{"compound": "ordered Hf₀.₅Zr₀.₅O₂", "space_group": "Pc, no. 7", "system": "pair made of a Sr-for-Hf substitution and a Sc-for-Hf substitution, polar orthorhombic phase, Hf and Zr in alternate (001) planes, charge -1, atom: Sr with 8 O at 2.34 to 2.92 Å, part of the defect", "method": "r²SCAN ΔSCF", "remark": "such values missed their lab check, which had only other elements", "core-level Sr 3d binding-energy shift (relative to Sr on Hf's site at charge -2) [eV]": 1.15, "initial-state part of the Sr 3d shift (relative to Sr on Hf's site at charge -2) [eV]": 1.13, "final-state (screening) part of the Sr 3d shift (relative to Sr on Hf's site at charge -2) [eV]": 0.02}
{"compound": "amorphous oxide of Ga and Zn in the atomic ratio 1:1", "system": "Zn atom (bonded to 4 O; 3.87 Å from the defect) at an O vacancy holding one H (charge -1; as H on metal; the missing O was bonded to 1 Ga and 3 Zn; nearest metals Zn at 1.7 Å, Ga at 1.7 Å, Zn at 1.8 Å, Zn at 2.1 Å and Zn at 3.7 Å)", "method": "HSE06 on r²SCAN geometries", "remark": "such values missed their lab check; a learned potential made the glass; it may ionize in a larger cell; metals trap two of the electrons", "quadrupole coupling C_Q of ⁶⁷Zn [MHz]": 19.1}